Relaxed structures from a DFT study of Te on Ge's site at the perfect screw dislocation in Ge (Fd-3m)

They can include metastable forms and reference structures, such as a clean host or a free molecule. Learned potentials proposed many of the starting structures, and made any amorphous part.

The defect in the dipole's cell (Ge575Te, charge +1, net moment 1 μB), relaxed in r2SCAN:
576
Lattice="21.2816 -19.7002 2.0054 20.7081 19.7002 -2.014 0 0 16.0607" pbc="T T T"
Ge 30.173 10.255 -1.009
Ge 27.839 9.484 -0.776
Ge 13.867 6.904 -0.659
Ge 13.872 9.363 -0.725
Ge 25.52 6.201 -0.561
Ge 16.189 10.208 -0.584
Ge 23.175 10.288 -0.569
Ge 16.188 12.669 -0.551
Ge 25.489 13.592 -0.611
Ge 18.554 6.139 -0.488
Ge 20.867 6.985 -0.478
Ge 20.858 9.444 -0.524
Ge 23.169 12.749 -0.517
Ge 18.503 13.509 -0.475
Ge 18.586 3.682 -0.34
Ge 18.478 15.967 -0.339
Ge 20.784 16.823 -0.317
Ge 20.721 19.278 -0.06
Ge 14.19 -0.474 0.05
Ge 16.447 0.379 -0.03
Ge 40.814 0.405 0
Ge 5.843 0.472 0.083
Te 30.2 0.588 0.217
Ge 25.748 -3.662 0.418
Ge 14.115 -2.938 0.374
Ge 5.717 2.921 0.372
Ge 36.078 3.624 0.385
Ge 33.757 2.758 0.503
Ge 28.089 -2.854 0.577
Ge 8.049 3.67 0.629
Ge 11.827 -6.294 0.744
Ge 11.836 -3.875 0.667
Ge 8.047 6.15 0.732
Ge 30.461 -6.965 0.88
Ge 31.354 6.974 0.872
Ge 31.359 9.437 0.946
Ge 30.463 -9.436 0.955
Ge 10.361 9.42 1.012
Ge 9.473 -6.984 1.08
Ge 10.361 6.952 1.092
Ge 32.77 -6.149 1.229
Ge 29.003 6.275 1.211
Ge 12.696 10.197 1.233
Ge 32.764 -3.659 1.344
Ge 28.985 3.844 1.305
Ge 26.675 10.294 1.281
Ge 26.675 12.762 1.343
Ge 7.067 -2.774 1.435
Ge 12.754 2.798 1.405
Ge 15.052 6.105 1.396
Ge 17.363 9.402 1.439
Ge 24.349 9.474 1.421
Ge 15.013 13.487 1.443
Ge 22.039 6.17 1.538
Ge 17.371 6.943 1.492
Ge 24.354 7.015 1.458
Ge 19.68 10.245 1.482
Ge 19.671 12.703 1.525
Ge 21.984 13.547 1.514
Ge 4.752 -3.64 1.559
Ge 35.105 -2.935 1.584
Ge 26.7 2.923 1.592
Ge 15.072 3.644 1.55
Ge 10.757 -0.568 1.673
Ge 19.759 2.857 1.703
Ge 22.064 3.711 1.679
Ge 21.953 16.004 1.658
Ge 34.959 -0.489 1.872
Ge 17.538 -0.455 2.038
Ge 24.395 -0.398 2.01
Ge 2.295 0.44 1.984
Ge 12.973 0.37 1.964
Ge 19.837 0.404 1.987
Ge 37.288 0.375 1.978
Ge 26.667 0.468 1.986
Ge 6.979 -0.34 2.112
Ge 20.044 -16.84 2.269
Ge 22.349 -15.984 2.293
Ge 22.236 -3.699 2.309
Ge 17.594 -2.911 2.28
Ge 37.255 2.823 2.346
Ge 22.323 -13.526 2.431
Ge 19.954 -7.001 2.44
Ge 15.286 -3.755 2.383
Ge 24.545 -2.847 2.362
Ge 4.546 3.74 2.385
Ge 17.659 -12.765 2.471
Ge 24.638 -12.685 2.509
Ge 17.648 -10.303 2.525
Ge 24.634 -10.224 2.546
Ge 19.967 -9.461 2.483
Ge 15.301 -6.212 2.522
Ge 22.27 -6.158 2.453
Ge 15.336 -13.606 2.561
Ge 26.954 -6.921 2.629
Ge 10.626 -2.893 2.613
Ge 12.987 -9.496 2.731
Ge 26.952 -9.381 2.688
Ge 12.988 -7.045 2.739
Ge 29.314 -3.645 2.734
Ge 32.549 3.628 2.657
Ge 29.293 -6.124 2.827
Ge 9.203 3.007 2.762
Ge 32.54 6.103 2.797
Ge 9.107 0.597 3.047
Ge 30.175 10.267 3.013
Ge 33.98 -7.047 3.23
Ge 8.3 -6.129 3.16
Ge 30.2 2.994 3.235
Ge 11.551 6.113 3.17
Ge 8.316 -3.654 3.28
Ge 11.554 3.642 3.315
Ge 27.84 7.022 3.283
Ge 13.867 9.395 3.292
Ge 27.844 9.483 3.265
Ge 31.616 -2.865 3.395
Ge 29.996 0.578 3.374
Ge 13.874 6.93 3.36
Ge 16.191 10.214 3.429
Ge 23.171 10.28 3.444
Ge 25.484 13.58 3.391
Ge 18.545 6.131 3.524
Ge 25.519 6.203 3.463
Ge 20.86 6.978 3.533
Ge 20.854 9.437 3.487
Ge 16.184 12.673 3.46
Ge 23.166 12.74 3.493
Ge 18.499 13.516 3.54
Ge 36.281 -3.755 3.589
Ge 3.548 -2.837 3.626
Ge 16.263 2.817 3.618
Ge 25.534 3.745 3.601
Ge 38.59 -2.911 3.69
Ge 23.229 2.893 3.71
Ge 18.574 3.671 3.67
Ge 18.477 15.976 3.676
Ge 20.781 16.827 3.701
Ge 38.533 -0.453 3.926
Ge 3.385 -0.393 3.978
Ge 20.999 -0.424 4.023
Ge 27.87 -0.373 4.025
Ge 16.308 0.371 3.991
Ge 23.281 0.439 4
Ge 33.945 0.374 4.022
Ge 40.837 0.403 3.981
Ge 20.704 19.281 3.976
Ge 13.989 -0.49 4.099
Ge 5.642 0.459 4.062
Ge 23.524 -16.808 4.272
Ge 18.862 -16.028 4.31
Ge 18.761 -3.734 4.305
Ge 21.066 -2.879 4.284
Ge 21.15 -12.723 4.449
Ge 18.788 -6.192 4.441
Ge 25.727 -3.66 4.443
Ge 14.113 -2.938 4.388
Ge 5.715 2.922 4.388
Ge 36.073 3.646 4.421
Ge 18.833 -13.568 4.457
Ge 25.809 -13.503 4.52
Ge 21.138 -10.263 4.493
Ge 16.478 -9.492 4.549
Ge 23.457 -9.424 4.537
Ge 16.473 -7.032 4.517
Ge 23.444 -6.963 4.488
Ge 31.763 -0.586 4.478
Ge 14.164 -12.793 4.62
Ge 25.762 -6.123 4.591
Ge 11.78 -3.688 4.643
Ge 28.04 -2.811 4.588
Ge 33.756 2.8 4.569
Ge 28.13 -12.689 4.695
Ge 14.162 -10.335 4.688
Ge 28.13 -10.232 4.711
Ge 11.782 -6.167 4.746
Ge 7.994 3.858 4.684
Ge 8.003 6.277 4.763
Ge 30.47 -6.991 4.9
Ge 31.352 6.949 4.878
Ge 30.459 -9.452 4.968
Ge 10.367 9.423 5.028
Ge 31.356 9.418 4.956
Ge 9.467 -6.966 5.107
Ge 10.358 6.963 5.1
Ge 32.826 -6.305 5.23
Ge 29.031 6.168 5.247
Ge 32.838 -3.886 5.315
Ge 29.025 3.691 5.35
Ge 12.7 10.196 5.278
Ge 26.657 10.317 5.294
Ge 7.076 -2.816 5.416
Ge 15.05 6.09 5.409
Ge 24.342 9.475 5.437
Ge 26.658 12.773 5.361
Ge 12.764 2.76 5.452
Ge 17.369 6.937 5.507
Ge 24.343 7.016 5.474
Ge 17.363 9.399 5.452
Ge 19.681 10.243 5.495
Ge 19.675 12.704 5.535
Ge 15.022 13.479 5.466
Ge 21.991 13.551 5.526
Ge 4.758 -3.66 5.559
Ge 35.114 -2.939 5.602
Ge 26.697 2.918 5.618
Ge 15.08 3.623 5.569
Ge 22.03 6.174 5.552
Ge 9.075 0.55 5.687
Ge 19.749 2.859 5.714
Ge 22.053 3.716 5.692
Ge 21.964 16.011 5.668
Ge 35.194 -0.474 5.918
Ge 17.533 -0.457 6.003
Ge 6.859 -0.388 5.976
Ge 24.438 -0.397 6.047
Ge 2.295 0.438 6.047
Ge 19.816 0.403 5.975
Ge 37.452 0.376 6.001
Ge 26.724 0.474 5.991
Ge 12.855 0.325 6.128
Ge 20.048 -16.844 6.277
Ge 22.354 -15.994 6.302
Ge 22.233 -3.697 6.331
Ge 17.585 -2.912 6.286
Ge 22.327 -13.535 6.443
Ge 15.281 -3.761 6.401
Ge 24.539 -2.844 6.388
Ge 37.285 2.82 6.352
Ge 4.544 3.739 6.397
Ge 17.66 -12.756 6.49
Ge 24.642 -12.695 6.524
Ge 17.649 -10.297 6.543
Ge 19.967 -9.456 6.501
Ge 19.954 -6.998 6.46
Ge 15.3 -6.219 6.528
Ge 22.269 -6.155 6.471
Ge 15.342 -13.595 6.591
Ge 24.631 -10.237 6.56
Ge 26.947 -6.961 6.635
Ge 9.204 2.873 6.63
Ge 12.979 -9.497 6.715
Ge 26.957 -9.425 6.696
Ge 12.978 -7.037 6.702
Ge 29.272 -3.684 6.707
Ge 32.51 3.635 6.697
Ge 29.273 -6.152 6.833
Ge 10.628 -3.02 6.776
Ge 32.526 6.111 6.822
Ge 30.171 10.255 7.02
Ge 31.775 -0.662 7.059
Ge 10.726 -0.612 7.061
Ge 8.278 -6.124 7.184
Ge 11.53 6.106 7.179
Ge 33.988 -7.052 7.294
Ge 8.277 -3.655 7.328
Ge 31.632 -3.072 7.256
Ge 11.513 3.634 7.299
Ge 27.823 7.044 7.25
Ge 13.876 9.355 7.306
Ge 27.835 9.493 7.255
Ge 30.199 2.866 7.353
Ge 13.869 6.899 7.372
Ge 16.192 10.202 7.445
Ge 25.486 13.596 7.417
Ge 18.551 6.14 7.542
Ge 25.514 6.204 7.472
Ge 20.855 9.446 7.505
Ge 23.173 10.29 7.46
Ge 16.193 12.662 7.476
Ge 23.167 12.751 7.512
Ge 36.293 -3.764 7.596
Ge 3.569 -2.838 7.631
Ge 16.279 2.826 7.645
Ge 25.523 3.747 7.615
Ge 20.864 6.987 7.551
Ge 18.506 13.506 7.555
Ge 38.595 -2.913 7.713
Ge 23.217 2.895 7.72
Ge 18.583 3.683 7.689
Ge 18.486 15.964 7.689
Ge 20.79 16.822 7.713
Ge 33.894 0.32 7.9
Ge 38.558 -0.459 7.986
Ge 3.525 -0.39 8
Ge 20.95 -0.424 8.03
Ge 16.447 0.381 8
Ge 23.237 0.44 7.991
Ge 40.833 0.406 8.021
Ge 20.73 19.278 7.967
Ge 14.19 -0.474 8.08
Ge 27.838 -0.4 8.055
Ge 5.842 0.472 8.111
Ge 23.518 -16.806 8.296
Ge 18.879 -16.02 8.322
Ge 18.749 -3.729 8.319
Ge 21.052 -2.878 8.298
Ge 30.06 0.542 8.304
Ge 25.739 -3.673 8.45
Ge 14.116 -2.937 8.404
Ge 5.717 2.92 8.401
Ge 36.083 3.628 8.419
Ge 18.843 -13.564 8.468
Ge 25.811 -13.504 8.544
Ge 21.156 -12.721 8.459
Ge 21.142 -10.263 8.506
Ge 16.463 -7.031 8.534
Ge 23.447 -6.966 8.502
Ge 18.778 -6.188 8.456
Ge 33.77 2.758 8.538
Ge 14.15 -12.775 8.638
Ge 16.473 -9.49 8.566
Ge 23.459 -9.424 8.551
Ge 25.767 -6.133 8.598
Ge 28.056 -2.829 8.6
Ge 14.146 -10.307 8.702
Ge 11.837 -3.875 8.697
Ge 8.049 3.668 8.659
Ge 28.124 -12.67 8.763
Ge 28.127 -10.218 8.757
Ge 11.827 -6.294 8.774
Ge 8.047 6.147 8.763
Ge 30.468 -6.986 8.908
Ge 31.35 6.977 8.896
Ge 30.464 -9.45 8.985
Ge 10.363 9.413 9.044
Ge 31.359 9.437 8.975
Ge 9.473 -6.984 9.11
Ge 10.362 6.947 9.123
Ge 28.997 6.283 9.232
Ge 32.795 -6.215 9.257
Ge 32.808 -3.752 9.35
Ge 28.984 3.86 9.292
Ge 12.702 10.177 9.271
Ge 26.669 10.308 9.307
Ge 12.754 2.799 9.437
Ge 15.051 6.107 9.431
Ge 26.672 12.771 9.372
Ge 7.066 -2.773 9.466
Ge 17.371 6.943 9.524
Ge 24.347 7.022 9.487
Ge 17.363 9.402 9.472
Ge 24.346 9.48 9.451
Ge 19.679 10.245 9.514
Ge 15.022 13.473 9.474
Ge 21.984 13.547 9.547
Ge 4.75 -3.637 9.588
Ge 35.126 -2.95 9.609
Ge 26.706 2.923 9.616
Ge 15.072 3.645 9.583
Ge 22.034 6.174 9.569
Ge 19.671 12.703 9.558
Ge 10.756 -0.567 9.703
Ge 19.753 2.859 9.735
Ge 22.056 3.715 9.71
Ge 21.953 16.004 9.691
Ge 35.062 -0.497 9.887
Ge 24.372 -0.399 10.037
Ge 2.301 0.44 10.013
Ge 12.973 0.371 9.995
Ge 19.823 0.406 10.028
Ge 37.358 0.374 10.002
Ge 26.63 0.461 9.964
Ge 17.528 -0.454 10.075
Ge 6.976 -0.339 10.143
Ge 20.05 -16.839 10.295
Ge 22.353 -15.983 10.322
Ge 22.23 -3.701 10.339
Ge 17.591 -2.911 10.312
Ge 15.284 -3.755 10.415
Ge 24.535 -2.846 10.386
Ge 37.276 2.823 10.368
Ge 4.548 3.741 10.416
Ge 22.324 -13.525 10.46
Ge 17.661 -12.763 10.502
Ge 24.638 -12.686 10.539
Ge 19.967 -9.461 10.513
Ge 19.953 -7.001 10.47
Ge 22.267 -6.158 10.482
Ge 15.341 -13.605 10.591
Ge 17.649 -10.302 10.555
Ge 24.634 -10.226 10.575
Ge 15.3 -6.212 10.553
Ge 10.627 -2.891 10.642
Ge 26.951 -9.385 10.717
Ge 26.955 -6.928 10.653
Ge 29.309 -3.665 10.721
Ge 32.559 3.655 10.663
Ge 12.986 -9.494 10.76
Ge 12.988 -7.044 10.769
Ge 29.294 -6.137 10.846
Ge 9.202 3.007 10.793
Ge 32.55 6.123 10.82
Ge 30.088 0.605 10.92
Ge 30.174 10.273 11.039
Ge 9.105 0.597 11.077
Ge 8.299 -6.126 11.189
Ge 30.21 3.013 11.2
Ge 11.55 6.113 11.204
Ge 33.994 -7.075 11.268
Ge 8.316 -3.652 11.31
Ge 31.64 -2.945 11.341
Ge 11.553 3.642 11.347
Ge 27.83 7.048 11.288
Ge 13.867 9.395 11.335
Ge 27.839 9.501 11.288
Ge 13.874 6.93 11.398
Ge 25.484 13.581 11.424
Ge 25.517 6.21 11.487
Ge 20.853 9.438 11.52
Ge 16.191 10.212 11.465
Ge 23.17 10.282 11.476
Ge 16.185 12.671 11.498
Ge 23.165 12.741 11.526
Ge 36.296 -3.77 11.612
Ge 25.528 3.752 11.609
Ge 18.544 6.133 11.557
Ge 20.859 6.98 11.566
Ge 18.499 13.515 11.575
Ge 38.6 -2.916 11.72
Ge 3.548 -2.837 11.659
Ge 16.262 2.818 11.651
Ge 23.227 2.897 11.737
Ge 18.573 3.673 11.703
Ge 18.474 15.975 11.713
Ge 20.78 16.827 11.736
Ge 27.983 -0.35 11.902
Ge 38.568 -0.458 11.958
Ge 3.383 -0.393 12.013
Ge 16.304 0.373 12.027
Ge 23.282 0.444 12.027
Ge 34.029 0.378 11.985
Ge 40.86 0.403 12.016
Ge 20.703 19.28 12.019
Ge 31.819 -0.599 12.129
Ge 13.986 -0.489 12.133
Ge 21 -0.421 12.059
Ge 5.64 0.459 12.095
Ge 23.527 -16.807 12.302
Ge 18.877 -16.024 12.339
Ge 18.762 -3.731 12.336
Ge 21.067 -2.876 12.314
Ge 14.112 -2.937 12.419
Ge 5.715 2.922 12.419
Ge 36.094 3.652 12.44
Ge 18.84 -13.564 12.486
Ge 25.81 -13.503 12.55
Ge 21.156 -12.718 12.479
Ge 21.143 -10.258 12.523
Ge 16.476 -7.027 12.547
Ge 23.453 -6.955 12.515
Ge 18.79 -6.189 12.471
Ge 25.743 -3.644 12.455
Ge 14.172 -12.781 12.646
Ge 16.482 -9.486 12.579
Ge 23.463 -9.417 12.567
Ge 25.774 -6.112 12.613
Ge 28.063 -2.784 12.57
Ge 33.78 2.803 12.553
Ge 28.131 -12.689 12.726
Ge 14.167 -10.326 12.717
Ge 28.13 -10.232 12.741
Ge 11.78 -3.685 12.673
Ge 7.994 3.859 12.715
Ge 11.782 -6.164 12.775
Ge 8.003 6.279 12.794
Ge 30.469 -6.99 12.923
Ge 31.359 6.966 12.895
Ge 30.459 -9.451 12.997
Ge 31.358 9.431 12.983
Ge 9.467 -6.962 13.136
Ge 10.357 6.968 13.132
Ge 10.365 9.43 13.061
Ge 29.03 6.206 13.243
Ge 32.826 -6.309 13.253
Ge 32.838 -3.889 13.32
Ge 29.005 3.739 13.267
Ge 12.692 10.215 13.315
Ge 26.659 10.316 13.326
Ge 7.076 -2.815 13.448
Ge 15.05 6.089 13.444
Ge 26.659 12.772 13.394
Ge 12.764 2.76 13.484
Ge 17.369 6.938 13.541
Ge 24.345 7.016 13.503
Ge 17.364 9.399 13.487
Ge 24.343 9.475 13.468
Ge 19.682 10.243 13.528
Ge 15.015 13.485 13.5
Ge 4.758 -3.659 13.592
Ge 35.12 -2.951 13.615
Ge 26.7 2.938 13.623
Ge 15.08 3.623 13.603
Ge 22.032 6.174 13.583
Ge 19.675 12.704 13.57
Ge 21.991 13.551 13.559
Ge 9.074 0.55 13.719
Ge 19.751 2.859 13.746
Ge 22.056 3.716 13.721
Ge 21.964 16.011 13.702
Ge 35.22 -0.486 13.915
Ge 26.824 0.487 13.906
Ge 17.537 -0.456 14.037
Ge 6.859 -0.387 14.008
Ge 24.505 -0.387 14.043
Ge 19.821 0.405 14.009
Ge 37.471 0.377 14.021
Ge 2.294 0.437 14.086
Ge 12.852 0.325 14.161
Ge 20.055 -16.844 14.308
Ge 22.36 -15.992 14.334
Ge 17.587 -2.91 14.317
Ge 15.283 -3.758 14.432
Ge 22.247 -3.688 14.357
Ge 24.562 -2.835 14.407
Ge 37.288 2.82 14.378
Ge 4.544 3.741 14.429
Ge 22.331 -13.532 14.474
Ge 17.667 -12.75 14.519
Ge 19.973 -9.451 14.531
Ge 19.961 -6.992 14.489
Ge 22.279 -6.148 14.499
Ge 15.348 -13.588 14.615
Ge 24.646 -12.69 14.555
Ge 17.655 -10.291 14.572
Ge 24.635 -10.231 14.589
Ge 15.302 -6.215 14.559
Ge 12.982 -9.49 14.743
Ge 26.961 -9.418 14.725
Ge 12.98 -7.031 14.732
Ge 26.952 -6.951 14.66
Ge 29.271 -3.664 14.7
Ge 31.862 -0.667 14.693
Ge 9.203 2.874 14.66
Ge 32.573 3.672 14.69
Ge 10.628 -3.02 14.807
Ge 32.535 6.145 14.844
Ge 29.278 -6.137 14.856
Ge 10.725 -0.612 15.094
Ge 8.279 -6.125 15.215
Ge 31.621 -3.031 15.239
Ge 11.53 6.109 15.209
Ge 33.974 -7.025 15.335
Ge 30.208 3.107 15.287
Ge 11.513 3.635 15.329
Ge 27.833 7.031 15.279
Ge 8.277 -3.656 15.359
Ge 36.277 -3.757 15.631
Ge 25.532 3.743 15.638
Ge 38.583 -2.91 15.747
Ge 3.569 -2.839 15.665
Ge 16.282 2.824 15.676
Ge 23.226 2.894 15.746
Ge 33.881 0.33 15.856
Ge 38.53 -0.457 16.033
Ge 3.525 -0.391 16.036
Ge 23.289 0.438 16.004
Ge 20.985 -0.421 16.05
Ge 27.756 -0.439 16.068
Ge 23.519 -16.805 16.33
Ge 18.757 -3.725 16.347
Ge 21.064 -2.875 16.326
Ge 18.882 -16.019 16.352
Ge 18.845 -13.562 16.499
Ge 21.159 -12.718 16.49
Ge 21.146 -10.259 16.536
Ge 23.453 -6.958 16.532
Ge 18.783 -6.184 16.485
Ge 25.812 -13.501 16.575
Ge 16.479 -9.484 16.596
Ge 23.464 -9.418 16.581
Ge 16.468 -7.025 16.564
Ge 25.777 -6.127 16.628
Ge 14.163 -12.761 16.664
Ge 14.151 -10.295 16.73
Ge 28.125 -12.665 16.793
Ge 28.127 -10.21 16.788
